DFT results

- (121) orthorhombic triiron boride surface (space group Pnma): r²SCAN surface energy 2.7 J/m2
- Sc2Hf5NbN8 (space group P63/mmc): r²SCAN shear modulus 185 GPa, Young's modulus 451 GPa
- orthorhombic SrSn (space group Cmcm): r²SCAN magnetic moment 0.0 μB/atom
- Sr2BeSb2 (space group Pmmn), (011) surface: r²SCAN+rVV10 surface energy 0.6 J/m2
- orthorhombic CaAgSF (space group Pccm): r²SCAN density 4.78 g/cm³, energy above competing phases 21 meV/atom, cohesive energy 4.42 eV/atom
- (010) orthorhombic gadolinium orthogallate surface (space group Pnma), against: SiC: HSE06, as a correction to r²SCAN (remark: about 0.8 eV less on a face of like energy) ionisation energy by HSE06 7.69 eV, electron affinity by HSE06 2.03 eV
- Hf2Zr6N (space group P-3m1), (01-11) surface: r²SCAN work function 3.7 eV
- rhombohedral Zr2TiAl3 (space group R-3m): r²SCAN formation energy -0.5 eV/atom
- (111) orthorhombic W31N48 surface (space group Amm2): r²SCAN surface energy 2.1 J/m2
- YPtAlO5 (space group Pbam): r²SCAN volume 11 Å³/atom
- K2LuHfO3N (space group Pmn21): r²SCAN+rVV10 magnetic moment 0.0 μB/atom
- (100) monoclinic MnOs2 surface (space group P2/m): r²SCAN surface energy 2.7 J/m2